Calculated properties

CaPb2Te3 in #71 (under uniaxial strain of -1% in the [010] direction) was studied in PET-OMat-S (machine-learned potential), where its cell volume per atom equals 34.4 A^3/atom.

CdRhBr6 in R-3 was studied in SevenNet-0 (machine-learned potential), where its cell volume per atom equals 29.4 A^3/atom.